First-principles data

At the DFT (PBEsol) level, Rb2Zn2OSe2 in C2/m (+2% uniaxial strain along [100]) shows a static relative permittivity of 10.3. According to BEEF-vdW, Ti₄SnGeAs₂Te₄ in I-42m, #121 (at 1.5 GPa) has an average DOS within approximately ±0.4 eV of the Fermi level of 0.599 states/eV per atom. At the DFT (r2SCAN) level, elemental silicon-III ((111) in-plane biaxial strain of +0.5%) shows a lattice parameter a of 6.662 Å, a density ρ of 2.524 g/cc, an avg. NN distance rNN of 2.318 Å, a shortest Si–neighbor distance in the first coordination shell of 2.316 Å, a maximum first-shell Si–neighbour separation r_max of 2.403 Å and a relative change in the (111) interplanar spacing of -0.214 %. In experiments on Si (Si-III (gamma), cubic, Ia-3), the density is 2.559 g/cm³ (metastable, after pressure release). In experiments on unstrained Si (dense form, cubic, Ia-3), a = 6.64 Å. At the TPSSh level, In2AlAsSb2 in I-4m2 (+1.5% biaxial strain in the (001) plane) shows a calculated Eg (direct) of 0.538 eV. According to hybrid DFT (HSE06), Ag₂GeTeO₆ in R3, #146 (lattice parameters set to Ag₂SiTeO₆ values) has a calculated band gap of 2.34 eV. According to rev-vdW-DF2, MgTe in R-3m (+1% biaxial strain in the (0001) plane) (remark: without LO-TO splitting) has an ω_max(Γ) of 242 1/cm. At the rVV10 level, VSnPtSe6 in Cm shows a bulk elastic modulus of 44 GPa. At the DFT (LDA) level, BeNa₂I₃Br in Cm, #8 (remark: doubtful: it includes the strain energy of another functional's geometry) shows a heat of formation of -1.31 eV/atom. At the DFT (LDA) level, La₂NiCu in Amm2, #38 (lattice parameters set to La₂PdCu values) shows an average DOS within approximately ±0.2 eV of the Fermi level of 1.023 states/eV per atom and a mean Fermi velocity ⟨vF⟩ of 2.971 10⁵ m/s. According to rev-vdW-DF2, CaPAs in P2₁/m, #11 has a volume per atom of 21.9 Å³ per atom. According to DFT (PBEsol), SnSiGe₂ in R3m, #160 has an average DOS within approximately ±0.2 eV of the Fermi level of 0.057 states/eV per atom. According to DFT (PBEsol), Ga₄SiO₈ in C2/m, #12 (ε_biax = +4.5% in the (001) plane, all other strains zero) has a minimum optical phonon frequency ω_min at the Γ point (imaginary modes negative) of 56.37 1/cm, an average ε∞ of 4.013 and a zero-frequency electronic refractive index (directional average) of 2.003.